DFT results

Formula & Case & Method & Remark & Weakening of adsorption relative to the clean surface (positive if weaker) [eV] \\
\hline
HCOOH(ads) on Ru(0001) precovered with cyclopentadienyl (Cp) groups at 1.9 per nm² & simulation cell of 1.59 nm² in the surface plane & optB88-vdW//rev-vdW-DF2 & the same calculation in rev-vdW-DF2 missed its lab check on clean surfaces; the clean surface's cell may differ in width & 0.07 \\
Rh(C2H4)2Cp adsorbed on Rh(111) precovered with 5.7 NH per nm² & 1.57 nm² cell & RPBE//rev-vdW-DF2 & the same calculation in rev-vdW-DF2 missed its lab check on clean surfaces; it binds differently on the clean surface & -0.08 \\
MoO2(acac)2 adsorbed on Mo(110) precovered with 24.0 B per nm² & 1.75 nm² cell, acac: acetylacetonate & RPBE//rev-vdW-DF2 & the same calculation in rev-vdW-DF2 missed its lab check on clean surfaces; a ligand has nearly left the adsorbed molecule; an adsorbed state may be short-lived; the search may have missed a lower arrangement of the layer; it binds differently on the clean surface & 1.53 \\
Ti(CH3CH(CH3)O)4 adsorbed on Al-terminated Al3Ti(110) precovered with 5.9 CH3 per nm² & simulation cell of 1.87 nm² in the surface plane & r2SCAN+rVV10//rev-vdW-DF2 & the same calculation in rev-vdW-DF2 missed its lab check on clean surfaces; an adsorbed state may be short-lived; it binds differently on the clean surface & 2.69 \\
atomic Ni adsorbed on Al/Ni-terminated NiAl(110) precovered with 2.4 Ni(Cp) per nm² & 1.64 nm² cell & optB88-vdW//rev-vdW-DF2 & the same calculation in rev-vdW-DF2 missed its lab check on clean surfaces; the clean surface's cell may differ in width & -0.40 \\
CH$_{3}$/Ir(111) with 1.9 EtCp nm⁻² preadsorbed & simulation cell of 1.61 nm² in the surface plane & optB88-vdW//rev-vdW-DF2 & the same calculation in rev-vdW-DF2 missed its lab check on clean surfaces; the clean surface's cell may differ in width & 0.06 \\
Al(CH3)3F adsorbed on Al-terminated RuAl(100) precovered with 16.7 F per nm² & 1.07 nm² cell & r2SCAN+rVV10//rev-vdW-DF2 & the same calculation in rev-vdW-DF2 missed its lab check on clean surfaces; the surface itself rearranges; an adsorbed state may be short-lived; the search may have missed a lower arrangement of the layer; it binds differently on the clean surface & 2.68 \\
SiCl on Si-terminated tetragonal MoSi$_{2}$(112) at an initial Si adatom coverage of 4.8 × 10¹⁴ cm⁻² & simulation cell of 1.24 nm² in the surface plane & optB88-vdW//rev-vdW-DF2 & the same calculation in rev-vdW-DF2 missed its lab check on clean surfaces; the surface itself rearranges & -0.49 \\
Al(dmap) adsorbed on Al-terminated θ-CuAl2(001) precovered with 2.7 dmap per nm² & 1.83 nm² cell, dmap: 1-dimethylamino-2-propoxide & RPBE//rev-vdW-DF2 & the same calculation in rev-vdW-DF2 missed its lab check on clean surfaces; the surface itself rearranges; the search may have missed a lower arrangement of the layer; the clean surface's cell may differ in width; it binds differently on the clean surface & 1.75 \\
atomic N coadsorbed with a pre-existing SiCl adlayer (5.4 nm⁻²) on Si-terminated CoSi$_{2}$(111) & simulation cell of 1.12 nm² in the surface plane & r2SCAN+rVV10//rev-vdW-DF2 & the same calculation in rev-vdW-DF2 missed its lab check on clean surfaces; the surface itself rearranges & 0.74 \\
SiH4 adsorbed on Si-terminated C54-TiSi2(111) precovered with 10.3 Cl per nm² & 1.36 nm² cell & rev-vdW-DF2 & this method missed its lab check on clean surfaces; the surface itself rearranges; the layer rearranges into a lower form than its reference; a pose with a barely broken bond is lower; an adsorbed state may be short-lived; the layer has a lower arrangement that the search missed; may include a further rebuilding of the surface & 0.00 \\
SiH$_{3}$SiHSiH$_{3}$ on the Ni/Si-terminated (111) facet of NiSi after preadsorption of 1.9 Cp rings per nm² & simulation cell of 1.54 nm² in the surface plane & r2SCAN+rVV10//rev-vdW-DF2 & the same calculation in rev-vdW-DF2 missed its lab check on clean surfaces; the clean surface's cell may differ in width & -0.03 \\